amorphous InGaZnO4 with a low mass density of 5.53 g cm⁻³, O atom (neighbours Zn at 1.87 Å (which has 3 O), Zn at 1.90 Å (4 O), In at 2.07 Å (4 O)), defect-free, melt-quenched sample 8, broadened by 1 eV, energy scale aligned to the experimental peak of ZnO by r2SCAN with half a core hole (remark: such values missed their lab check; a learned potential made the glass) -> X-ray absorption onset E_onset at the O K edge (0.25 Mb criterion) 531.14 eV, intensity-weighted mean energy of the O K-edge absorption (528–548 eV) 538.84 eV, E_peak (O K-edge XAS, peak 1 of 3) 536.2 eV, hν at the 2nd of 3 O K-edge absorption maxima 540.0 eV, energy of the 3rd of 3 peaks in the O K-edge XAS spectrum 546.6 eV